DFT results

## rutile SnO₂ in P4₂/mnm, tetragonal, point defect Mn_Sn, charge 0, spin 3/2, about D2h symmetry, nucleus: Sn with 6 O at 2.05 to 2.08 Å, 3.15 Å from the atom with the most spin, mean of 2 alike
HSE06 results
remark: the isotropic part lacks core polarization
isotropic ¹¹⁹Sn hyperfine coupling constant A_iso: -97.6 MHz
axial component b of the tin-119 hyperfine tensor (A∥ = A_iso + 2b): -3.18 MHz